Computed values

Crystal  Case  Method  Remark  Result
V_O defect in the vicinity of the polar-face 4H-SiC/nitrided SiO2 interface  in amorphous SiO2, 2.3 Å from interface 2 (nitrided SiO2 on C-face 4H-SiC(000-1)), site bonded to 2 Si  HISS  one site in one model; not converged with the cell's size; the same calculation in HSE06 missed its lab check  position of the +2/0 charge transition level relative to the valence-band maximum of 4H-SiC 1.41 eV
O vacancy near where Al2O3 meets the (0001) face of 4H-SiC  amorphous Al2O3 on 4H-SiC(000-1) (C face), interface no. 2, 1.8 Å from the interface into the Al2O3, site with 3 Al nearest neighbours  TASK  one site in one model; the glass itself may hold the carrier; the same calculation in HSE06 missed its lab check  position of the +1/0 charge transition level relative to the valence-band maximum of 4H-SiC 0.61 eV; position of the 0/-1 charge transition level relative to the valence-band maximum of 4H-SiC 2.35 eV